With DFT-r2SCAN, we obtain for neutral Mg on the Co site (site 4 of 4) in trigonal Mg3HfCo8 (P3m1, #156) (36-atom cell) a density of states N(E) averaged over approximately EF ± 0.4 eV of 0.787 states/eV per atom, a spin polarisation near the Fermi level of -52.71 %, a net spin magnetization integrated over the cell of 31.73 μ_B and a maximum local spin moment of 1.725 μ_B.
Calculations on triclinic Al7P4Sb2As (P1, #1) with PET-MAD-S 1.6 (machine-learned potential) yield a polycrystalline P-wave velocity of 6.096 km s⁻¹, a vt (polycrystal) of 3.498 km s⁻¹ and a Debye temperature ΘD from the average sound velocity of 405.9 K.
Calculations on tetragonal NiCu3 (I4/mmm, #139) with DFT-r2SCAN yield a density of states N(E) averaged over approximately EF ± 0.2 eV of 0.344 states/eV per atom.
With r2SCAN+rVV10, we obtain for CuRu11Ir15Co9 (P31m) a density of states N(E) averaged over approximately EF ± 0.4 eV of 0.961 states/eV per atom, a spin polarisation near the Fermi level of -1.56 % and a maximum local spin moment of 1.960 μ_B.
With DFT-HSE06, we obtain for Ba substituting for Rb (10-fold site) in rhombohedral ordered Rb2S0.5Se0.5 (R-3m, #166) (1 in 16) a maximum local spin moment of 0.045 μ_B.
Calculations on a neutral Se vacancy (site 1 of 2) in Hg3Zn5S6Se2 (P3m1) (48-atom cell) with HISS yield a calculated maximum gap around the Fermi energy of 1.592 eV and a calculated energy gap between occupied and unoccupied states of 1.592 eV.
Calculations on HfTiSi2 (C2) with OFR2 yield a cell volume per atom of 15.7 Å³ per atom.
With DFT (LDA), we obtain for a neutral Si monovacancy (next to 1 C) in orthorhombic Si3CGe2 (C2221, #20) (24-atom cell, from the pure elements) (remark: doubtful: it includes the strain energy of another functional's geometry) a defect formation energy of 2.54 eV.
With DFT (LDA), we obtain for a (001) slab of orthorhombic In2Se (Cmcm, #63) (9.0 Å film) a work function Φ of 4.24 eV.
Calculations on the (10-10) surface of KFeMo2O8 (P-3m1) (4.9 Å film) with LDA+U yield a magnetic moment of 0.42 Bohr magnetons per atom.
Calculations on orthorhombic Ta2O5 (Cmcm, #63) with DFT-r2SCAN yield an a-axis lattice constant of 3.805 Å, a lattice constant b of 10.02 Å and a c of 10.31 Å.
Calculations on monoclinic ordered Sr0.5Ca0.5SnTe2 (P2/m, #10) with DFT-PBEsol yield a calculated maximum gap around the Fermi energy of 1.014 eV and a calculated energy gap between occupied and unoccupied states of 1.014 eV.